Simulation summary

Mg$_2$TcO$_4$ in No. 74
functional: DFT (r2SCAN)
ρ$_{calc}$: 4.49 g/cm³
E$_{coh}$: 5.41 eV per atom

Li3Mn2O5 in P-1
functional: r2SCAN+U
ρ$_{calc}$: 4.08 g/cm³
energy above the convex hull of competing phases: 26 meV/atom

NaMnCrF$_6$ in No. 102
functional: DFT-PBE
ρ$_{calc}$: 3.44 g/cm³
E$_{coh}$: 4.39 eV per atom
experimental value: NaMnCrF6 (P321): density 3.52 g/cm³ (single crystal)

Tl2AgSbS4 in Cc
functional: r2SCAN+rVV10
ρ$_{calc}$: 5.90 g/cm³
E$_{coh}$: 3.15 eV per atom

2H β-CuSCN
functional: r2SCAN+D4
ρ$_{calc}$: 3.03 g/cm³
energy above the convex hull of competing phases: 293 meV/atom
experimental value: CuSCN (phase not stated): density 2843 kg/m³, or 2.843 g/cm³ (298 K)

MnF$_4$ in No. 139
functional: DFT (r2SCAN)
ρ$_{calc}$: 3.77 g/cm³
E$_{coh}$: 3.81 eV per atom

Ca$_3$O(CN$_2$)$_2$ in No. 164
functional: DFT (r2SCAN)
ρ$_{calc}$: 2.54 g/cm³
energy above the convex hull of competing phases: 20 meV/atom
E$_{coh}$: 5.79 eV per atom

Li$_3$MnGaO$_4$ in No. 112
functional: DFT (r2SCAN)
ρ$_{calc}$: 3.65 g/cm³
E$_{coh}$: 4.47 eV per atom

Nb$_2$Co$_4$GaSn in No. 166
functional: DFT-PBE
ρ$_{calc}$: 9.03 g/cm³
energy above the convex hull of competing phases: 66 meV/atom
E$_{coh}$: 5.20 eV per atom
total density of states (TDOS) at E$_F$: 0.81 per eV per atom

Pd$_2$SeSCl$_2$ in No. 8
functional: r2SCAN+rVV10
ρ$_{calc}$: 5.03 g/cm³
E$_{coh}$: 3.41 eV per atom

Sc2Ti3Co9Al5 in R3m
functional: DFT-PBE
ρ$_{calc}$: 5.96 g/cm³
energy above the convex hull of competing phases: 35 meV/atom
E$_{coh}$: 5.09 eV per atom
total density of states (TDOS) at E$_F$: 0.15 per eV per atom

K$_2$PdCl$_6$ in No. 225
functional: DFT-PBE
ρ$_{calc}$: 2.66 g/cm³
energy above the convex hull of competing phases: -92 meV/atom
E$_{coh}$: 2.76 eV per atom

MgPt in No. 198
functional: DFT-PBE
ρ$_{calc}$: 11.04 g/cm³
energy above the convex hull of competing phases: 148 meV/atom
E$_{coh}$: 4.22 eV per atom
total density of states (TDOS) at E$_F$: 0.42 per eV per atom

LiEuBi in No. 62
functional: r2SCAN+rVV10
ρ$_{calc}$: 7.52 g/cm³
energy above the convex hull of competing phases: -87 meV/atom
E$_{coh}$: 3.16 eV per atom

PbV$_3$O$_6$(PO$_4$) in No. 14
functional: r2SCAN+U
ρ$_{calc}$: 4.62 g/cm³
energy above the convex hull of competing phases: 14 meV/atom

Cs$_2$HgI$_4$ in No. 62
functional: r2SCAN+rVV10
ρ$_{calc}$: 4.83 g/cm³
energy above the convex hull of competing phases: 11 meV/atom
E$_{coh}$: 2.35 eV per atom

Rb$_2$Co$_2$O$_5$ in No. 12
functional: r2SCAN+U
ρ$_{calc}$: 3.86 g/cm³

MgCo$_2$O$_3$ in No. 164
functional: r2SCAN+U
ρ$_{calc}$: 5.49 g/cm³
energy above the convex hull of competing phases: 5 meV/atom

Mn$_3$GaC in No. 166
functional: DFT-PBE
ρ$_{calc}$: 7.30 g/cm³
energy above the convex hull of competing phases: 3 meV/atom
E$_{coh}$: 4.55 eV per atom
total density of states (TDOS) at E$_F$: 0.74 per eV per atom

BaIr2Sb2 in P3221
functional: DFT (r2SCAN)
ρ$_{calc}$: 9.79 g/cm³
energy above the convex hull of competing phases: 103 meV/atom
E$_{coh}$: 4.80 eV per atom
total density of states (TDOS) at E$_F$: 0.092 per eV per atom

YHf$_2$NbO$_8$ in No. 8
functional: DFT (r2SCAN)
ρ$_{calc}$: 7.86 g/cm³
E$_{coh}$: 7.42 eV per atom

VO2 in C2/m
functional: r2SCAN+U
ρ$_{calc}$: 4.78 g/cm³
energy above the convex hull of competing phases: 67 meV/atom
total density of states (TDOS) at E$_F$: 0.17 per eV per atom
experimental value: VO2 (P21/c): density 4.65 g/cm³ (specific gravity)

cubic Laves phase GdAl$_2$
functional: DFT-PBE
ρ$_{calc}$: 5.66 g/cm³
energy above the convex hull of competing phases: -96 meV/atom
E$_{coh}$: 4.05 eV per atom
total density of states (TDOS) at E$_F$: 0.54 per eV per atom
experimental value: density 5.689 g/cm³ (X-ray density)

K$_4$V$_2$O$_7$ in No. 12
functional: DFT (r2SCAN)
ρ$_{calc}$: 2.73 g/cm³
energy above the convex hull of competing phases: -14 meV/atom
E$_{coh}$: 4.98 eV per atom